Relaxed structures from a DFT study of H on N's site at the threading edge (a-type) dislocation in AlN (P63mc)

They can include metastable forms and reference structures, such as a clean host or a free molecule. Learned potentials proposed many of the starting structures, and made any amorphous part.

The defect in the dipole's cell (Al340HN339, charge +1, net moment 1 μB), relaxed in r2SCAN:
680
Lattice="26.4386 0 -0.0002 1.6211 26.9622 -0.0001 0 0 9.9566" pbc="T T T"
Al 22.223 16.258 0.005
Al 25.075 16.42 0.003
Al 20.949 19.059 0.013
Al 26.316 19.295 0.015
Al 27.472 22.069 0.001
Al 24.282 21.789 0.059
N 8.988 9.053 1.819
N 22.18 0.132 1.903
N 18.912 0.162 1.903
N 25.491 0.252 1.9
N 2.377 0.425 1.898
N 15.588 0.354 1.899
N 5.694 0.596 1.899
N 12.267 0.56 1.898
N 8.98 0.663 1.899
N 20.564 2.804 1.897
N 23.798 2.818 1.898
N 0.637 2.931 1.897
N 17.323 2.884 1.898
N 3.955 3.102 1.898
N 14.02 3.066 1.898
N 7.315 3.305 1.901
N 10.665 3.291 1.901
N 19.008 5.506 1.894
N 22.183 5.469 1.893
N 25.371 5.513 1.895
N 2.161 5.643 1.899
N 15.806 5.625 1.898
N 12.523 5.844 1.905
N 5.459 5.861 1.906
N 8.986 6.242 1.932
N 20.661 8.181 1.886
N 23.722 8.176 1.887
N 17.621 8.278 1.885
N 26.776 8.269 1.886
N 3.338 8.458 1.881
N 14.634 8.457 1.881
N 6.213 8.746 1.856
N 11.76 8.736 1.855
N 22.196 10.878 1.881
N 25.179 10.932 1.882
N 19.22 10.956 1.88
N 1.687 11.115 1.881
N 16.281 11.136 1.879
N 4.591 11.366 1.873
N 13.379 11.368 1.871
N 7.489 11.611 1.857
N 10.485 11.611 1.856
N 20.733 13.621 1.876
N 23.674 13.587 1.876
N 17.819 13.818 1.88
N 26.591 13.772 1.883
N 3.059 14.019 1.882
N 14.908 14.036 1.876
N 5.989 14.227 1.872
N 11.981 14.232 1.87
N 8.986 14.299 1.868
N 22.225 16.263 1.879
N 25.076 16.409 1.895
N 19.35 16.48 1.875
N 1.526 16.677 1.886
N 16.44 16.711 1.879
N 4.473 16.87 1.88
N 13.491 16.886 1.876
N 7.473 16.971 1.876
N 10.493 16.976 1.875
N 21.034 19.097 1.89
N 26.274 19.298 1.905
N 18.08 19.37 1.876
N 2.861 19.503 1.885
N 15.082 19.536 1.88
N 5.907 19.621 1.883
N 12.043 19.639 1.88
N 8.977 19.668 1.881
N 24.178 21.772 1.917
N 20.093 21.901 1.887
N 27.436 22.036 1.905
N 16.876 22.122 1.891
N 4.208 22.21 1.895
N 7.387 22.306 1.89
N 10.55 22.324 1.888
N 13.708 22.261 1.888
N 22.149 24.37 1.914
N 25.538 24.522 1.905
N 18.758 24.609 1.9
N 2.435 24.72 1.9
N 15.448 24.82 1.895
N 5.721 24.882 1.896
N 12.197 24.947 1.894
N 8.967 24.967 1.894
H 23.616 18.782 2.058
Al 22.181 1.949 2.476
Al 18.931 1.983 2.475
Al 25.459 2.052 2.477
Al 2.33 2.217 2.477
Al 15.636 2.156 2.475
Al 5.664 2.399 2.477
Al 12.307 2.366 2.476
Al 8.986 2.477 2.476
Al 20.586 4.606 2.478
Al 23.785 4.619 2.479
Al 0.574 4.723 2.48
Al 17.382 4.687 2.478
Al 3.85 4.888 2.482
Al 14.124 4.859 2.48
Al 7.214 5.096 2.499
Al 10.773 5.081 2.501
Al 19.108 7.303 2.482
Al 22.19 7.264 2.482
Al 25.279 7.308 2.483
Al 1.91 7.431 2.485
Al 16.056 7.42 2.482
Al 4.909 7.622 2.485
Al 13.067 7.611 2.484
Al 7.73 7.927 2.491
Al 10.24 7.919 2.489
Al 20.685 9.968 2.483
Al 23.703 9.962 2.484
Al 17.693 10.072 2.481
Al 26.708 10.059 2.484
Al 3.225 10.251 2.481
Al 14.748 10.256 2.477
Al 6.124 10.518 2.474
Al 11.849 10.512 2.473
Al 8.987 10.749 2.471
Al 22.194 12.648 2.485
Al 19.219 12.736 2.48
Al 25.183 12.705 2.485
Al 1.682 12.903 2.481
Al 16.293 12.932 2.477
Al 4.59 13.15 2.478
Al 13.382 13.156 2.474
Al 7.506 13.36 2.477
Al 10.468 13.36 2.476
Al 23.69 15.328 2.489
Al 20.717 15.378 2.48
Al 26.612 15.545 2.481
Al 17.817 15.607 2.479
Al 3.065 15.808 2.483
Al 14.907 15.828 2.475
Al 6.002 15.999 2.479
Al 11.967 16.005 2.476
Al 8.985 16.067 2.477
Al 19.425 18.255 2.468
Al 1.445 18.469 2.476
Al 16.515 18.505 2.474
Al 4.424 18.653 2.479
Al 13.53 18.67 2.474
Al 7.456 18.751 2.477
Al 10.502 18.757 2.475
Al 18.374 21.144 2.47
Al 25.871 21.078 2.463
Al 2.661 21.282 2.475
Al 15.241 21.321 2.471
Al 5.827 21.405 2.475
Al 12.108 21.425 2.473
Al 8.973 21.453 2.474
Al 23.902 23.559 2.453
Al 20.375 23.698 2.469
Al 27.264 23.826 2.471
Al 17.04 23.911 2.471
Al 4.12 23.997 2.475
Al 7.363 24.097 2.474
Al 10.575 24.116 2.473
Al 13.788 24.052 2.472
Al 22.166 26.228 2.473
Al 25.483 26.331 2.469
Al 18.826 26.414 2.472
Al 2.375 26.512 2.476
Al 15.504 26.618 2.473
Al 5.69 26.676 2.475
Al 12.222 26.748 2.473
Al 8.968 26.768 2.474
Al 22.272 17.945 2.553
Al 25.051 18.122 2.554
Al 21.4 20.785 2.566
N 7.699 7.836 4.342
N 10.272 7.829 4.342
N 8.987 10.72 4.328
N 19.389 18.22 4.339
N 18.929 2.002 4.388
N 22.181 1.971 4.388
N 25.463 2.084 4.385
N 2.331 2.248 4.387
N 15.634 2.181 4.387
N 5.668 2.426 4.391
N 12.304 2.391 4.391
N 8.986 2.5 4.391
N 20.588 4.618 4.382
N 23.785 4.635 4.382
N 0.571 4.744 4.383
N 17.386 4.7 4.383
N 3.844 4.912 4.387
N 14.129 4.878 4.387
N 7.228 5.128 4.394
N 10.756 5.114 4.394
N 19.113 7.301 4.374
N 22.19 7.267 4.375
N 25.275 7.31 4.375
N 1.895 7.426 4.372
N 16.071 7.41 4.371
N 4.876 7.599 4.364
N 13.098 7.585 4.363
N 20.683 9.961 4.371
N 23.705 9.959 4.372
N 26.712 10.05 4.371
N 17.688 10.057 4.369
N 3.23 10.234 4.368
N 14.743 10.235 4.366
N 6.128 10.49 4.354
N 11.845 10.484 4.354
N 22.194 12.643 4.369
N 19.207 12.719 4.366
N 25.192 12.698 4.37
N 1.696 12.887 4.37
N 16.278 12.909 4.367
N 4.604 13.129 4.365
N 13.369 13.133 4.362
N 7.513 13.34 4.352
N 10.46 13.34 4.351
N 23.694 15.327 4.362
N 20.704 15.362 4.356
N 26.618 15.539 4.365
N 17.801 15.58 4.367
N 3.075 15.789 4.373
N 14.895 15.807 4.366
N 6.01 15.983 4.364
N 11.958 15.99 4.362
N 8.984 16.055 4.361
N 22.254 17.957 4.403
N 25.009 18.181 4.424
N 1.452 18.449 4.365
N 16.503 18.488 4.367
N 4.429 18.642 4.372
N 7.457 18.746 4.37
N 13.525 18.66 4.368
N 10.5 18.751 4.368
N 21.507 20.752 4.398
N 18.408 21.137 4.382
N 25.912 21.068 4.385
N 2.657 21.28 4.386
N 15.254 21.321 4.379
N 5.823 21.41 4.381
N 12.113 21.428 4.377
N 8.973 21.459 4.377
N 20.386 23.701 4.393
N 23.911 23.651 4.384
N 17.049 23.924 4.386
N 27.262 23.855 4.393
N 4.117 24.016 4.387
N 7.363 24.113 4.383
N 10.577 24.13 4.382
N 13.792 24.066 4.383
N 22.163 26.249 4.397
N 18.826 26.438 4.388
N 25.49 26.38 4.386
N 2.377 26.545 4.388
N 15.504 26.641 4.387
N 5.692 26.703 4.387
N 8.97 26.789 4.386
N 12.222 26.768 4.386
Al 5.446 5.869 4.941
Al 12.534 5.851 4.94
Al 8.985 6.297 4.86
Al 8.988 8.992 4.941
Al 20.893 19.072 4.945
Al 18.906 0.196 4.963
Al 22.184 0.169 4.965
Al 25.502 0.297 4.967
Al 15.582 0.386 4.963
Al 2.382 0.46 4.966
Al 5.697 0.622 4.963
Al 12.263 0.586 4.961
Al 8.979 0.684 4.961
Al 20.564 2.825 4.964
Al 23.802 2.844 4.964
Al 17.32 2.908 4.962
Al 0.641 2.962 4.964
Al 3.955 3.131 4.961
Al 14.018 3.092 4.959
Al 7.315 3.332 4.954
Al 10.663 3.318 4.954
Al 19.011 5.515 4.963
Al 22.184 5.479 4.964
Al 25.369 5.526 4.963
Al 15.814 5.634 4.957
Al 2.153 5.655 4.958
Al 20.661 8.174 4.968
Al 23.723 8.172 4.969
Al 17.622 8.266 4.967
Al 26.775 8.262 4.968
Al 3.334 8.442 4.967
Al 14.638 8.438 4.965
Al 6.219 8.709 4.956
Al 11.756 8.699 4.955
Al 19.208 10.934 4.97
Al 22.194 10.862 4.974
Al 25.188 10.915 4.974
Al 1.701 11.092 4.97
Al 16.267 11.11 4.966
Al 4.607 11.339 4.965
Al 13.364 11.341 4.963
Al 7.503 11.58 4.961
Al 10.473 11.579 4.96
Al 20.715 13.589 4.975
Al 23.681 13.561 4.983
Al 26.614 13.744 4.975
Al 17.795 13.784 4.968
Al 3.083 13.991 4.97
Al 14.886 14.008 4.965
Al 6.008 14.204 4.966
Al 11.964 14.209 4.964
Al 8.987 14.281 4.963
Al 22.203 16.192 4.985
Al 19.317 16.441 4.971
Al 25.098 16.352 4.986
Al 1.552 16.652 4.978
Al 16.416 16.685 4.966
Al 4.491 16.851 4.972
Al 13.475 16.867 4.966
Al 7.479 16.96 4.967
Al 10.488 16.964 4.965
Al 18.046 19.346 4.965
Al 26.369 19.31 4.989
Al 2.881 19.491 4.976
Al 15.069 19.525 4.967
Al 5.915 19.618 4.971
Al 12.039 19.634 4.966
Al 8.978 19.666 4.967
Al 20.109 21.91 4.957
Al 16.879 22.132 4.962
Al 27.471 22.077 4.98
Al 4.214 22.226 4.972
Al 7.389 22.318 4.968
Al 10.551 22.334 4.966
Al 13.708 22.27 4.965
Al 22.152 24.422 4.969
Al 18.756 24.642 4.965
Al 25.566 24.607 4.979
Al 2.444 24.759 4.971
Al 15.445 24.844 4.964
Al 5.725 24.907 4.967
Al 8.969 24.986 4.965
Al 12.196 24.965 4.964
Al 24.409 21.999 5.062
Al 23.551 18.889 5.257
N 6.213 8.746 6.834
N 11.76 8.736 6.834
N 8.988 9.052 6.797
N 13.378 11.367 6.85
N 7.49 11.611 6.835
N 10.485 11.61 6.834
N 11.979 14.231 6.848
N 8.986 14.299 6.846
N 22.197 16.195 6.835
N 25.094 16.362 6.848
N 20.85 19.035 6.8
N 24.323 21.863 6.848
N 22.182 0.135 6.881
N 18.913 0.163 6.882
N 25.496 0.261 6.88
N 2.379 0.428 6.876
N 15.588 0.355 6.877
N 5.694 0.597 6.877
N 12.267 0.561 6.876
N 8.98 0.664 6.878
N 20.564 2.805 6.875
N 23.798 2.82 6.876
N 0.639 2.934 6.876
N 17.323 2.883 6.877
N 3.955 3.103 6.877
N 14.02 3.066 6.877
N 7.315 3.305 6.879
N 10.665 3.291 6.879
N 19.008 5.506 6.872
N 22.183 5.469 6.871
N 25.371 5.514 6.873
N 2.161 5.643 6.877
N 15.806 5.624 6.876
N 12.522 5.844 6.883
N 5.459 5.861 6.884
N 8.986 6.242 6.91
N 20.661 8.179 6.864
N 23.723 8.176 6.865
N 17.62 8.275 6.863
N 26.776 8.269 6.865
N 3.339 8.457 6.86
N 14.633 8.455 6.859
N 19.216 10.948 6.858
N 22.195 10.875 6.859
N 25.18 10.931 6.86
N 1.689 11.111 6.86
N 16.278 11.132 6.857
N 4.592 11.365 6.852
N 20.721 13.602 6.853
N 23.675 13.583 6.858
N 17.812 13.807 6.857
N 26.599 13.762 6.86
N 3.061 14.016 6.859
N 14.904 14.033 6.855
N 5.991 14.226 6.85
N 19.328 16.459 6.859
N 1.532 16.676 6.87
N 16.428 16.708 6.857
N 4.478 16.869 6.858
N 13.485 16.885 6.854
N 7.475 16.971 6.854
N 10.491 16.976 6.853
N 26.379 19.309 6.853
N 18.021 19.366 6.857
N 2.893 19.503 6.863
N 15.058 19.539 6.856
N 5.918 19.622 6.861
N 12.036 19.64 6.858
N 8.978 19.669 6.859
N 20.036 21.91 6.854
N 16.856 22.128 6.863
N 27.474 22.051 6.872
N 4.219 22.214 6.87
N 7.39 22.308 6.867
N 10.549 22.326 6.866
N 13.701 22.264 6.865
N 22.155 24.367 6.895
N 18.757 24.611 6.879
N 25.555 24.554 6.891
N 2.442 24.728 6.877
N 15.446 24.823 6.873
N 5.723 24.885 6.874
N 12.196 24.949 6.872
N 8.967 24.969 6.873
N 23.557 18.973 7.076
Al 8.987 10.749 7.449
Al 25.936 21.078 7.448
Al 15.229 21.322 7.449
Al 17.036 23.913 7.448
Al 13.786 24.054 7.45
Al 18.932 1.982 7.454
Al 22.18 1.951 7.455
Al 25.461 2.057 7.457
Al 2.331 2.219 7.456
Al 15.636 2.157 7.454
Al 5.665 2.399 7.455
Al 12.307 2.367 7.454
Al 8.986 2.478 7.454
Al 20.586 4.606 7.457
Al 23.785 4.62 7.457
Al 0.575 4.725 7.458
Al 17.382 4.686 7.456
Al 3.85 4.889 7.46
Al 14.124 4.859 7.458
Al 7.214 5.096 7.478
Al 10.773 5.082 7.479
Al 19.107 7.302 7.46
Al 22.19 7.264 7.46
Al 25.28 7.308 7.461
Al 1.911 7.431 7.464
Al 16.056 7.419 7.461
Al 4.909 7.622 7.464
Al 13.066 7.611 7.462
Al 7.73 7.927 7.469
Al 10.24 7.918 7.468
Al 20.684 9.966 7.461
Al 23.703 9.961 7.462
Al 17.69 10.068 7.46
Al 26.709 10.058 7.463
Al 3.227 10.25 7.459
Al 14.746 10.254 7.456
Al 6.125 10.517 7.453
Al 11.848 10.511 7.451
Al 22.193 12.644 7.464
Al 19.211 12.725 7.461
Al 25.184 12.704 7.465
Al 1.687 12.898 7.462
Al 16.287 12.926 7.456
Al 4.592 13.148 7.457
Al 13.38 13.154 7.453
Al 7.506 13.359 7.456
Al 10.467 13.359 7.454
Al 20.696 15.35 7.472
Al 23.687 15.331 7.479
Al 26.621 15.531 7.474
Al 17.799 15.592 7.458
Al 3.071 15.805 7.461
Al 14.899 15.825 7.454
Al 6.005 15.997 7.458
Al 11.964 16.004 7.455
Al 8.985 16.066 7.456
Al 22.121 17.891 7.457
Al 25.139 18.099 7.459
Al 19.338 18.23 7.474
Al 1.486 18.472 7.476
Al 16.476 18.502 7.456
Al 4.442 18.651 7.46
Al 13.516 18.67 7.454
Al 7.461 18.751 7.456
Al 10.499 18.756 7.454
Al 21.239 20.685 7.483
Al 18.333 21.142 7.45
Al 2.68 21.283 7.456
Al 5.833 21.406 7.454
Al 12.104 21.425 7.451
Al 8.973 21.454 7.452
Al 23.926 23.571 7.466
Al 20.372 23.69 7.453
Al 27.275 23.834 7.454
Al 4.124 24 7.454
Al 7.364 24.098 7.452
Al 10.574 24.117 7.451
Al 22.168 26.226 7.452
Al 25.489 26.345 7.461
Al 18.826 26.415 7.452
Al 2.378 26.517 7.455
Al 15.503 26.62 7.451
Al 5.691 26.678 7.453
Al 12.222 26.749 7.451
Al 8.969 26.768 7.452
Al 23.525 19.273 9.072
N 16.072 7.41 9.35
N 4.876 7.599 9.342
N 13.098 7.585 9.342
N 7.699 7.836 9.32
N 10.272 7.829 9.32
N 20.684 9.962 9.349
N 17.69 10.058 9.348
N 26.711 10.051 9.35
N 3.228 10.235 9.347
N 14.744 10.235 9.345
N 6.127 10.49 9.333
N 11.846 10.484 9.332
N 8.987 10.72 9.306
N 22.195 12.645 9.347
N 19.212 12.724 9.347
N 25.19 12.701 9.349
N 16.279 12.909 9.346
N 4.602 13.129 9.344
N 13.369 13.134 9.341
N 7.513 13.34 9.331
N 10.46 13.34 9.33
N 17.803 15.58 9.346
N 14.896 15.808 9.345
N 6.008 15.984 9.343
N 11.959 15.99 9.34
N 8.984 16.055 9.339
N 22.235 17.969 9.31
N 25.027 18.172 9.322
N 16.503 18.488 9.349
N 7.457 18.746 9.349
N 13.525 18.66 9.348
N 10.5 18.751 9.348
N 21.424 20.717 9.283
N 18.931 1.998 9.367
N 22.182 1.964 9.367
N 25.46 2.076 9.366
N 2.331 2.247 9.366
N 15.635 2.18 9.365
N 5.668 2.426 9.369
N 12.303 2.392 9.369
N 8.986 2.5 9.369
N 20.589 4.616 9.361
N 23.784 4.633 9.361
N 0.57 4.742 9.362
N 17.386 4.699 9.362
N 3.844 4.911 9.366
N 14.129 4.878 9.365
N 7.228 5.128 9.373
N 10.756 5.114 9.372
N 19.114 7.301 9.352
N 22.19 7.266 9.354
N 25.274 7.31 9.353
N 1.895 7.426 9.35
N 23.705 9.959 9.35
N 1.691 12.891 9.35
N 23.693 15.342 9.353
N 20.722 15.374 9.351
N 26.6 15.548 9.36
N 3.071 15.789 9.35
N 19.4 18.228 9.36
N 1.448 18.456 9.37
N 4.429 18.643 9.354
N 18.388 21.143 9.362
N 25.971 21.069 9.37
N 2.673 21.284 9.367
N 15.249 21.321 9.358
N 5.827 21.411 9.36
N 12.112 21.428 9.356
N 8.974 21.459 9.356
N 23.899 23.571 9.393
N 20.381 23.69 9.373
N 17.045 23.925 9.365
N 27.27 23.85 9.372
N 4.12 24.018 9.366
N 7.364 24.113 9.362
N 10.577 24.13 9.36
N 13.791 24.066 9.361
N 22.166 26.236 9.375
N 18.827 26.435 9.367
N 25.482 26.352 9.375
N 2.377 26.543 9.367
N 15.503 26.642 9.365
N 5.692 26.703 9.366
N 8.97 26.789 9.365
N 12.222 26.769 9.365
Al 8.984 6.297 9.839
Al 18.908 0.19 9.94
Al 22.184 0.159 9.943
Al 25.496 0.283 9.945
Al 15.583 0.385 9.941
Al 2.381 0.459 9.944
Al 5.696 0.622 9.941
Al 12.263 0.586 9.94
Al 8.979 0.684 9.939
Al 20.565 2.822 9.942
Al 23.801 2.841 9.942
Al 17.321 2.906 9.94
Al 0.639 2.958 9.942
Al 3.955 3.13 9.94
Al 14.019 3.091 9.938
Al 7.315 3.332 9.933
Al 10.663 3.318 9.932
Al 19.012 5.514 9.941
Al 22.184 5.478 9.943
Al 25.368 5.525 9.941
Al 15.815 5.633 9.935
Al 2.152 5.654 9.937
Al 5.446 5.869 9.919
Al 12.534 5.851 9.918
Al 20.661 8.175 9.946
Al 23.722 8.172 9.947
Al 17.623 8.267 9.945
Al 26.774 8.262 9.947
Al 3.333 8.442 9.945
Al 14.639 8.438 9.943
Al 6.218 8.71 9.935
Al 11.756 8.699 9.933
Al 8.988 8.992 9.919
Al 19.211 10.937 9.949
Al 1.699 11.095 9.949
Al 16.267 11.11 9.945
Al 4.607 11.339 9.944
Al 13.364 11.341 9.941
Al 7.502 11.58 9.939
Al 10.473 11.579 9.938
Al 17.797 13.786 9.948
Al 3.081 13.992 9.949
Al 14.887 14.008 9.944
Al 6.006 14.204 9.945
Al 11.964 14.209 9.942
Al 8.986 14.281 9.941
Al 16.419 16.685 9.946
Al 13.476 16.867 9.945
Al 7.479 16.959 9.946
Al 10.488 16.964 9.944
Al 18.051 19.353 9.945
Al 15.07 19.526 9.947
Al 5.914 19.618 9.95
Al 12.039 19.634 9.946
Al 8.978 19.666 9.946
Al 20.104 21.893 9.924
Al 16.872 22.134 9.945
Al 7.391 22.318 9.946
Al 10.551 22.334 9.944
Al 13.707 22.27 9.944
Al 22.155 24.4 9.942
Al 18.755 24.638 9.941
Al 25.547 24.55 9.949
Al 2.442 24.755 9.948
Al 15.444 24.845 9.942
Al 5.725 24.908 9.946
Al 8.969 24.987 9.943
Al 12.195 24.966 9.942
Al 22.195 10.865 9.951
Al 25.186 10.919 9.951
Al 20.722 13.599 9.954
Al 23.68 13.575 9.955
Al 26.606 13.754 9.953
Al 19.322 16.442 9.95
Al 1.545 16.654 9.953
Al 4.488 16.851 9.95
Al 2.877 19.496 9.955
Al 4.218 22.227 9.951
